niobium nitride (#187), Cu solute, chemical potentials bounded by the elemental phases or spontaneous vacancy formation, competing compounds not considered by optB86b-vdW on r²SCAN geometries (remark: not checked against measurements) → equilibrium activation energy of diffusion as an interstitial, from its most stable site (Nb-rich) 6.84 eV, equilibrium activation energy of diffusion as an interstitial, from its most stable site (N-rich) 9.51 eV
gas-phase dissociative ionization e⁻ + TiCpMe2 → TiCpMe⁺ + CH3 + 2 e⁻ by PBE0-D3(BJ)//ωB97X-D3(BJ) (remark: not checked against measurements) → thermochemical threshold energy at 0 K 8.58 eV
gas-phase reaction AsH2Me → AsH + CH4 by r²SCAN-D4//PBE0-D3(BJ) (remark: not checked against measurements; the products need a change of spin) → activation enthalpy at 298 K (one step) 202.3 kJ/mol
rocksalt-structured GaN with 16.7% of its cation sites taken by Ca and 8.33% by Ta, relaxed lattice parameters and positions (zero stress), one Ga36Ca8Ta4N48 SQS, no configurational averaging by GGA-PBEsol (remark: the same calculation in HSE06 missed its lab check) → calculated band gap (counting any defect levels) 1.59 eV
hydrogen-terminated Si-face 4H-SiC(0001) surface (one H on each surface Si), band of the symmetric Si-C stretch of CH3 bonded to Si (one mode per cell) at the reacting site after the step Si-H* + SiMe3(NMe2) → Si-SiMe3* + HNMe2, cell covering 1.0 square nanometres by GGA-PBEsol (remark: the product may have lower forms) → mean length of the stretching bonds 1.885 Å
amorphous HfO2 with 6.7×10¹⁴ OH/cm², reaction [C2H2N3]* + Hf(NMe2)4 → NMe2* + [C2H2N3]Hf(NMe2)3* (Hf(NMe2)4 = tetrakis(dimethylamido)hafnium) at a full inhibitor layer of 1,2,4-triazole (bound by triazole + OH* → C2H2N3* + H2O; 4.2 per nm²), less one molecule per cell,, surface cell area 1.19 nm², p = 10 Pa by transition-state theory on r²SCAN+rVV10 (remark: not checked against measurements; from a constrained structure, not a true saddle; one patch of a glass that a learned potential made; with estimated vibrations) → log10 of the prefactor of the reaction from the adsorbed state in s⁻¹ (250 °C) 13.1, log10 of the rate constant of the reaction from the adsorbed state in s⁻¹ (250 °C) 1.6
the reaction AlH(dmap)* → AlH* + dmap* on Al/Ni-terminated NiAl(110), dmap: 1-dimethylamino-2-propoxide by harmonic transition-state theory on r²SCAN+rVV10//rev-vdW-DF2 (remark: the same calculation in rev-vdW-DF2 missed its lab check on barriers) → log10 of the forward rate constant in s⁻¹ (200 °C) -4.4, log10 of the forward rate constant in s⁻¹ (300 °C) -1.2, log10 of the forward rate constant in s⁻¹ (400 °C) 1.0, log10 of the backward rate constant in s⁻¹ (300 °C, per site at unit coverages) 6.3
Mo(110) with adsorbed SiBr by r²SCAN+rVV10//rev-vdW-DF2 (remark: the same calculation in rev-vdW-DF2 missed its lab check) → formation energy (against SiH4(g), HBr(g) and H2(g)) -2.65 eV
N on O's site in amorphous In-Ga-Zn oxide (In:Ga:Zn = 1:3:2), at an O site originally bonded to Ga at 1.84 Å, Zn at 1.98 Å, Ga at 2.01 Å, Zn at 2.16 Å, Fermi level at the conduction band minimum, against ½N2 and ½O2 by HISS (remark: a learned potential made the glass; not checked against measurements, and a related check on crystals missed; a single hole may be bound too weakly; one site in one model) → formation energy (charge 0) 4.67 eV
wurtzite GaN with Sc on 41.7% of the cation sites, (0001) film at +2% biaxial strain, one quasi-random Ga28Sc20N48 cell by DFT-LDA (remark: the same calculation in HSE06 missed its lab check) → calculated band gap (counting any defect levels) 2.42 eV
amorphous Ga-Zn-O with Ga:Zn = 5:1, O atom (neighbours Ga at 1.84 Å (which has 4 O), Ga at 1.85 Å (3 O), Zn at 2.08 Å (4 O); 2.9 Å from the defect) at an O vacancy (charge +1; the missing O was bonded to 2 Ga and 1 Zn; nearest metals Ga at 1.9 Å, Ga at 2.0 Å, Zn at 2.5 Å, Ga at 3.0 Å and Ga at 3.2 Å) by r²SCAN (remark: not checked against measurements; a learned potential made the glass; this form is never the stable one in HSE06) → isotropic ¹⁷O hyperfine coupling -80.0 MHz, principal ¹⁷O hyperfine value (smallest in size) -60.0 MHz, principal ¹⁷O hyperfine value (middle in size) -60.0 MHz, principal ¹⁷O hyperfine value (largest in size) -120 MHz
the sublimation Rh2(C5HF6N2)4(MeCN)2(s) → Rh2(C5HF6N2)4(MeCN)2(g) (C5HF6N2 has SMILES FC(F)(F)c1cc(C(F)(F)F)[n-]n1), molecular crystal, space group P-1, 1 formula unit per primitive cell by r²SCAN-D4//rev-vdW-DF2 (remark: the same calculation in rev-vdW-DF2 missed its lab check on differences between like compounds) → static sublimation energy (no vibrations) 162.0 kJ/mol, sublimation enthalpy at 298 K (estimated as the static energy minus 2RT) 157.1 kJ/mol, D4 dispersion part of the static sublimation energy 102.8 kJ/mol
gas-phase dissociation TiCpF2 → TiF2 + Cp by B2GP-PLYP-D3(BJ)//ωB97X-D3(BJ) (remark: not checked against measurements) → bond dissociation energy at 0 K 4.21 eV
SiH2F adsorbed on Rh(211) by r²SCAN+rVV10//rev-vdW-DF2 (remark: the same calculation in rev-vdW-DF2 missed its lab check; a bond is so stretched that an adsorbate may be little more than its pieces; some starts fell apart, so it may be short-lived; the slab's lower magnetic state isn't used) → formation energy (against HF(g), SiH4(g) and H2(g)) -3.40 eV
CH3C* on mixed Ru/Si-terminated RuSi(110) (CsCl structure) by rev-vdW-DF2 → net Bader charge on the adsorbate -0.95 e, work function change on adsorption (one adsorbate per 0.97 nm²) -0.29 eV, highest harmonic wavenumber of the adsorbate 2969 cm-1
interstitial Cl in amorphous In-Ga-O with an In/Ga atomic ratio of 1/5, site with chloride when q = -1, Cl–Ga bond lengths 2.27 and 2.60 Å, n-type limit with EF at the CBM, vs. 1/2 Cl2 by HISS (remark: a learned potential made the glass; not checked against measurements; one site in one model) → formation energy (charge -1) -0.60 eV
dititanium nitride (#136), Au interstitial by r²SCAN (remark: not checked against measurements) → solution energy (against bulk Au) 4.87 eV
diamond cubic silicon (#227), Sb substitutional paired with the C interstitial, charge -1, atom: C with 3 Si at 1.77 to 1.79 Å, part of the defect by PBEsol ΔSCF on r²SCAN geometries (remark: such values missed their lab check; one k-point can split like atoms by about 0.3 eV) → core-level C 1s binding-energy shift (relative to C on Si's site at charge 0) -2.68 eV
wurtzite GaN (P63mc), As on Ga's site, charge +2, no free-carrier scattering, 1e20 defects/cm³, averaged over directions by HSE06 (partly with r²SCAN force constants) + T-matrix and Boltzmann transport (remark: the same calculation in r2SCAN missed its lab check on dopants that give free carriers) → lattice thermal conductivity at 300 K (with only the defect's mass change) 236 W/(m K)
gaseous PdCl, name: palladium monochloride by r²SCAN-D4//ωB97X-D3(BJ) (remark: not checked against measurements) → vertical ionization energy 9.58 eV, adiabatic ionization energy 9.54 eV, vertical electron affinity 2.01 eV, adiabatic electron affinity 2.00 eV, anion vertical detachment energy 2.05 eV
Si(100)-(2×1) with H-Si-Si-H dimers versus OH-terminated amorphous SiO2 (4.1 groups/nm²), initial uptake of MoCl5 with no inhibitor, precursor pressure of 10 Pa by transition-state theory on HSE06-D3(BJ)//r²SCAN+rVV10 (no better than guessing on published processes) (remark: r2SCAN+rVV10 missed its lab check on sticking probabilities; first steps on ideal surfaces, not a film's selectivity; one patch of a glass that a learned potential made; the slab has a lower form; this approach missed its lab check on selectivity; uptake on SiO2 may be too low) → log10 of the uptake rate on H-terminated Si over that on SiO2 (250 °C) -1.2, log10 of the uptake rate on H-terminated Si over that on SiO2 (400 °C) -1.0, log10 of the uptake rate on H-terminated Si over that on SiO2 (550 °C) -0.7
W on Ru's site in amorphous Ru80P20, mean over sites by RPBE on r²SCAN geometries (remark: not checked against measurements; a learned potential made the glass) → substitution energy (against bulk W and bulk Ru) -0.36 eV
amorphous Ga2O3, O atom (neighbours Ga at 1.84 Å (which has 4 O), Ga at 1.89 Å (5 O), Ga at 2.13 Å (5 O); 2.47 Å from the defect) at an O vacancy holding one H (charge -1; as H on metal; the missing O was bonded to 3 Ga; nearest metals Ga at 1.3 Å, Ga at 1.6 Å, Ga at 2.6 Å, Ga at 3.5 Å and Ga at 3.5 Å) by LAK on r²SCAN geometries (remark: such values missed their lab check; a learned potential made the glass; metals trap two of the electrons, and in HSE06 such forms are almost never as stable as charge +1) → quadrupole coupling C_Q of ¹⁷O -2.80 MHz, field-gradient asymmetry η 0.86
the reaction CH3N* → CH3* + N* on Si-terminated C54-TiSi2(111) by rev-vdW-DF2 (remark: not checked against measurements) → reaction energy (each species adsorbed separately) -0.39 eV